Task: estimate the RPBE + dilute-defect thermodynamics result for Pd$_{2}$Si (space group P-62m) (0.2 at% Pd above stoichiometry) (remark: the same calculation in r2SCAN missed its lab check on diffusion in compounds; may not be converged with the cell's size; the crystal distorts easily, so it may depend on the cell).
Answer: effective activation energy at 300 °C of diffusion by the Pd antisite-vacancy pair, formation plus migration (along c) 0.58 eV